An In atom (bonded to 5 O; 3.64 Å from the defect) at interstitial H (charge -1; as a hydroxyl; nearest metals In at 2.5 Å, Ga at 2.6 Å, Ga at 2.7 Å, In at 2.8 Å and Ga at 2.9 Å) in a-InGaZnO4 was studied in HSE06 on r2SCAN geometries (remark: such values missed their lab check, which had only other elements; a learned potential made the glass; metals trap two of the electrons, and in HSE06 such forms are almost never as stable as charge +1), where its ¹¹⁵In quadrupole coupling C_Q (eQV_zz/h) equals 134 MHz. gaseous SiH2(AsH3) (name: (arsine)dihydridosilicon) was studied in binary-encounter-Bethe (BEB) theory on Hartree-Fock orbitals with an ωB97M-V threshold (remark: not checked against measurements), where its total cross section for ionization by electron impact at 70 eV equals 9.85 Å², its total cross section for ionization by electron impact at 100 eV equals 8.96 Å², its total cross section for ionization by electron impact at 200 eV equals 6.46 Å², its total cross section for ionization by electron impact at 500 eV equals 3.52 Å² and its total cross section for ionization by electron impact at 1000 eV equals 2.07 Å². Within optB88-vdW//rev-vdW-DF2, the reaction AlH3F* + TiF3* → TiHF3* + AlH2F* on Al-terminated γ-TiAl(110) (remark: this method puts whole depositions too far uphill; a bond is so stretched that an adsorbate may be little more than its pieces) is found to have a ΔE_rxn (species adsorbed separately) of -0.23 eV. Within HSE06 (partly with r2SCAN force constants) + T-matrix and Boltzmann transport, a Nb_{Si} center in diamond cubic elemental silicon (q = +1, Nb relaxed off-site, no electron–phonon scattering, defect density 1e20 cm⁻³) (remark: the same calculation in r2SCAN missed its lab check on dopants that give free carriers; from a small supercell, whose images affect the defect strongly) is found to have an average phonon-defect scattering rate at 1 THz of 0.34 ns⁻¹, an average phonon-defect scattering rate at 1.5 THz of 2.2 ns⁻¹, an average phonon-defect scattering rate at 2 THz of 10 ns⁻¹, an average phonon-defect scattering rate at 3 THz of 280 ns⁻¹, an average phonon-defect scattering rate at 4 THz of 200 ns⁻¹ and an average phonon-defect scattering rate at 6 THz of 150 ns⁻¹. Si–C bond cleavage in the SiC or SiCO cluster model SiF3-CH2SiH3 by OH⁻ in aqueous solution (3 additional explicit water molecules, 1 M etchant, associative mechanism) was studied in r2SCAN-D4/SMD//B3LYP-D4 (remark: this method missed its lab check), where its Gibbs free energy of the reactant complex relative to the separated reactants at 25 °C equals 27.1 kJ mol⁻¹, its ΔG of the adduct intermediate with respect to the separate reactants at 25 °C equals -51.2 kJ mol⁻¹, its Gibbs energy of the second transition state relative to the separated reactants (Si-O forms, Si-C breaks and H transfer, 25 °C) equals 70.3 kJ/mol and its G_rel of the product complex (25 °C, reference: infinitely separated reactants) equals -144.4 kJ mol⁻¹. Within PBE0-D3(BJ)//ωB97X-D3(BJ), the gas-phase dissociation SnH2Et → SnHEt + H (remark: not checked against measurements) is found to have a ΔE_diss(0 K) of 2.02 eV. the reactant complex of the gas-phase oxidative addition Ir(MeCp) + H2O → IrH(MeCp)(OH) (triplet multiplicity) was studied in ωB97M-V//ωB97X-D3(BJ) (remark: not checked against measurements; strong spin-orbit coupling is left out), where its relative enthalpy at 298 K (vs. separated reactants) equals -89.4 kJ mol⁻¹. the gas-phase dissociative ionization e⁻ + ZnEt(NHMe) → Zn(NHMe) + C2H5⁺ + 2 e⁻ was studied in r2SCAN-D4//ωB97X-D3(BJ) (remark: not checked against measurements), where its Eth (thermochemical, 0 K) equals 11.00 eV. The reaction [C4H7O]* + Mo(CO)6 → [C4H7O]Mo(CO)5* + CO at a full inhibitor layer of butanal (bound by butanal → C4H7O* + ½ H2; 4.0 per nm²) on bare (110) face of tungsten (1.48 nm² supercell) was studied in optB88-vdW//r2SCAN+rVV10 (remark: not checked against measurements; from a constrained structure, not a true saddle), where its ΔE‡ relative to the separated reactants equals 1.45 eV and its activation barrier from the adsorbed state equals 1.97 eV. Within HSE06 (partly with r2SCAN force constants) + T-matrix and Boltzmann transport, a Sc_{In} center in bixbyite diindium trioxide (In(C2) site, q = 0) (remark: the same calculation in r2SCAN missed its lab check) is found to have a defect concentration nd that lowers κL by 10% at room temperature of 4.4e+20 cm^-3. Within transition-state theory on HSE06-D3(BJ)//r2SCAN+rVV10, the reaction O-[C4H12NSi]* + Ru(EtCp)(NC4H4) → O-Ru(NC4H4)* + [C4H12NSi]EtCp (Ru(EtCp)(NC4H4) = (ethylcyclopentadienyl)(pyrrolyl)ruthenium) at a full inhibitor layer of bis(dimethylamino)dimethylsilane (bound by SiMe2(NMe2)2 + H* → SiC4H12N* + C2H7N; 2.1 per nm²), less one molecule per cell, on amorphous SiO2 with 4.1 OH/nm² (1.45 nm² supercell, gas pressure 10 Pa) (remark: not checked against measurements; from a constrained structure, not a true saddle; one patch of a glass that a learned potential made; the final products' energy is unknown; the reference layer relaxed to a lower form; the slab has a lower form; with estimated vibrations) is found to have a log10 of the net rate per site in s⁻¹ at 150 °C, ignoring competing reactions of -51.7, a log10 of the net rate per site in s⁻¹ at 250 °C, ignoring competing reactions of -42.1 and a log10 of the net rate per site in s⁻¹ at 350 °C, ignoring competing reactions of -35.7. Within r²SCAN, Sb on Hf's site in HfSiO4 in I41/amd (charge +1, atom: O with 1 Si at 1.66 Å, 1 Sb at 2.05 Å and 1 Hf at 2.31 Å, 2.0 Å from the defect) is found to have a ground-state q_Bader(O) of -1.44 e and a defect-induced change in the Bader charge on oxygen of 0.04 e. Within PBE0-D3(BJ)//ωB97X-D3(BJ), the reactant complex of the gas-phase ligand exchange Ir(EtCp)(chd) + AlH3 → IrH(chd) + AlH2(EtCp) (singlet; chd: 1,3-cyclohexadiene) (remark: not checked against measurements) is found to have a relative enthalpy at 298 K (vs. separated reactants) of -56.6 kJ mol⁻¹. Ru(C6H6)(chd) adsorbed on Ru(0001) precovered with 2.5 CN per nm² (1.59 nm² cell, chd: 1,3-cyclohexadiene) was studied in optB88-vdW//rev-vdW-DF2 (remark: the same calculation in rev-vdW-DF2 missed its lab check on clean surfaces), where its adsorption energy ΔE_ads (exothermic negative) equals -2.03 eV and its adsorption energy penalty vs. the clean surface (positive = weaker binding) equals -0.38 eV. A Zn atom (bonded to 4 O; 3.92 Å from the defect) at interstitial H (charge -1; as H on metal; nearest metals Zn at 1.7 Å, Zn at 1.8 Å, In at 2.8 Å, Zn at 2.9 Å and Zn at 3.1 Å) in amorphous In-Zn oxide (In:Zn = 1:1) was studied in LAK on r2SCAN geometries (remark: such values missed their lab check; a learned potential made the glass; usually not the lowest form at this charge), where its ⁶⁷Zn NQCC (C_Q) equals 25.4 MHz. Within LDA, gadolinium-doped wurtzite Ga0.75Sc0.25N (8.33% of cation sites) (stress-free, one Ga32Sc12Gd4N48 SQS, homogeneous ferroelectric reversal along the path through the layered-hexagonal nonpolar reference) (remark: not checked against measurements) is found to have an energy barrier to polarisation reversal, ΔEb of 211.0 meV per formula unit and an end-point energy difference of the switching path (final minus initial) at fixed dopant arrangement of 9.1 meV per formula unit. Within HSE06, the (V_{B} + V_{N}) complex in h-boron nitride in P63/mmc, #194 (at the measured lattice, charge -1, spin 1/2, about C2v symmetry, nucleus: B with 3 N at 1.40 to 1.50 Å, 1.4 Å from the atom with the most spin, mean of 2 alike) is found to have a nuclear quadrupole coupling constant of ¹¹B of 3.41 MHz, an EFG asymmetry parameter η of 0.41, a net unpaired spin inside the atomic Voronoi polyhedron of 0.012 electrons, a s-orbital spin population in the atom's PAW sphere of 0.003 electrons and a local p-channel spin population (PAW-sphere projection) of 0.003 electrons. Within PBE0-D3(BJ)//ωB97X-D3(BJ), the gas-phase reaction e + Rh(C2H4)(CO) → CO⁺ + Rh(C2H4) + 2e (remark: not checked against measurements) is found to have an Eth (thermochemical, 0 K) of 15.84 eV. gaseous AlMe2(nBu) (name: butyldimethylaluminium) was studied in PBE0-D3(BJ)//ωB97X-D3(BJ) (remark: not checked against measurements; the ion is at best metastable), where its adiabatic EA equals 0.04 eV and its negative-ion vertical detachment energy equals 0.77 eV. Within rev-vdW-DF2, Mo(CO)6 adsorbed on Mo(110) precovered with 11.4 O per nm² (1.75 nm² cell) (remark: the layer rearranges into a higher form than its reference, and a lower one may exist; the layer has a lower arrangement that the search missed) is found to have a net QTAIM charge on the adsorbate of -2.06 e, a work-function difference between the surface with and without the adsorbate of -0.10 eV and a maximum harmonic vibrational wavenumber of the adsorbate of 2054 1/cm. an unsupported 5-cation-layer (111) slab cleaved from ferroelectric o-HfO2 (Pca21) (polar axis [001], (1×2) surface cell of 90 Å² with 1 × (OH⁻ adsorbed on the P+ surface, H⁺ on the P− surface)) was studied in r2SCAN+rVV10 (remark: not checked against measurements; sensitive to the arrangement of H; the k-mesh can miss a band edge), where its bulk-based EA of the positively polarized surface equals 1.64 eV and its bulk-based EA of the negatively polarized surface equals 2.55 eV. Within r2SCAN+rVV10, one Re atom on free-standing monolayer 1H-MoS2 with two neighbouring S vacancies in the upper face (remark: this method missed its lab check; a lower state that displaces an atom of the sheet isn't counted) is found to have an energy at the most stable site relative to bulk Re of 2.93 eV and an energy relative to an adatom on the pristine sheet at its deepest site of -3.34 eV. Within B2GP-PLYP-D3(BJ)//ωB97X-D3(BJ), the gas-phase DEA pathway of GaF3(C2H4) with GaF3⁻ as the ionic fragment and C2H4 as the neutral fragment (remark: not checked against measurements) is found to have an Eth (thermochemical, 0 K) of -1.10 eV. Within LC-ωPBE-D3(BJ)/SMD//B3LYP-D4, the aqueous oxidation of the Si-Si bond of SiH(OSiH3)2-SiH3 (a cluster model of silicon's native oxide) by peracetic acid (microsolvated by 3 additional H2O, c(etchant) = 1 mol/L, oxidation in multiple steps) (remark: this method missed its lab check) is found to have a Gibbs free energy of the reactant complex relative to the separated reactants at 25 °C of 27.9 kJ mol⁻¹, a ΔG‡(TS1) relative to separated reactants (Si–O formation + 2 H transfers, 25 °C) of 64.6 kJ mol⁻¹, a ΔG of the adduct intermediate with respect to the separate reactants at 25 °C of 66.9 kJ mol⁻¹, a ΔG(isolated reactants → TS2) at 25 °C (Si-O formation, Si-Si and O-O cleavage and 2 H transfers in TS2) of 97.7 kJ mol⁻¹ and a G_rel of the product complex (25 °C, reference: infinitely separated reactants) of -521.7 kJ mol⁻¹.